Computed values

Formula, Space group, System, Method, Result, measured
ordered Hf0.5Ti0.5O2, "Cmm2, No. 35", -, r²SCAN, magnetic moment 0.00 μB/atom, -
KYTe2, "R-3m, No. 166", hydrogen interstitial, "the study of a defect (r2SCAN+rVV10, against HSE06's band edges)", "defect's formation energy in mid-gap, under the growth that favours it 1.98 eV", -
AlMoReO8, P3m1, -, DFT-LDA, theoretical least direct gap 3.17 eV, -
SrNi2Ge2, "I4/mmm, No. 139", "(112) face, no spin", GGA-PBE, surface energy 1.00 J/m2, -
Be3ZnPo2Te2, "Pm, No. 6", -, HSE, theoretical band gap 2.11 eV, -
AgSnF7, "P-1, No. 2", -, r2SCAN+rVV10, formation energy -1.97 eV/atom, -
Cd2SbO2(PO4), Cmc21, -, r²SCAN, density 5.76 g/cm³; cohesive energy 4.33 eV/atom, -
ordered Cs0.25K0.75Se, "C2, No. 5", -, r2SCAN+rVV10, formation energy -1.09 eV/atom, -
yttrium oxybromide, "P4/nmm, No. 129", -, rev-vdW-DF2, volume 20.4 Å³/atom, -
K2Cu9S6, "Pm, No. 6", -, r²SCAN, density 4.35 g/cm³; cohesive energy 3.67 eV/atom; states at Fermi level 0.196 per eV per atom, -
Ir3Si, "I4/mcm, No. 140", -, r²SCAN, density 18.31 g/cm³; energy above competing phases 29 meV/atom; cohesive energy 6.91 eV/atom; states at Fermi level 0.58 per eV per atom, density = 18.52 g/cm³ (SeTl type)
BaAu2, "P6/mmm, No. 191", compare: mixture, RPBE against the same mixture, energy in RPBE above the mixture of its competing phases -60 meV per atom, -
CdClF, "P4/nmm, No. 129", -, r2SCAN+rVV10, density 5.62 g/cm³; cohesive energy 3.10 eV/atom, -
HfSn2S6, "P-31m, No. 162", -, r2SCAN+rVV10, theoretical band gap 0.95 eV, -
Ca2Al5, "P6_3/mcm, No. 193", -, "a learned potential, which relaxed it where DFT didn't", "volume, as a learned potential alone relaxes it 20.83 Å³ per atom; formation energy, as a learned potential alone relaxes it -0.114 eV per atom; energy above rivals, as a learned potential alone relaxes it 162 meV per atom", -
"TiN on 1.9 nm HfO2 and 0.7 nm SiO2, oxygen plane with 3 N, contact plane with 4 Mo", -, -, r2SCAN, threshold voltage 0.241 V; channel charge 6.86 10¹²/cm²; effective work function 4.45 eV, -
RaHfS3, "Pm-3m, No. 221", -, r2SCAN+rVV10, volume 25.1 Å³/atom, -
"HfO2: the (−111) surface of monoclinic HfO2 with 1 C, 1 O and 2 H added, structure 9de0ea", -, -, PBEsol, energy from the start -3.32 eV, -
PbHfF8, Amm2, -, r2SCAN+rVV10, theoretical band gap 2.37 eV, -
"Si: the Si(001) surface with 2 P and 4 H added, structure 15ad6c", -, -, r²SCAN, energy from the start -4.46 eV, -
TiNbPd8, Pmm2, -, r²SCAN, theoretical band gap 0.00 eV, -
La3Si, "I4/mmm, No. 139", -, GGA-PBE, density 6.42 g/cm³; energy above competing phases 160 meV/atom; cohesive energy 4.56 eV/atom; states at Fermi level 1.23 per eV per atom, -
CoBe2, "I4/mmm, No. 139", -, GGA-PBE, formation energy -0.27 eV/atom, -
YbThIr, Cmcm, (010) surface, r2SCAN+rVV10, surface energy 0.73 J/m2, -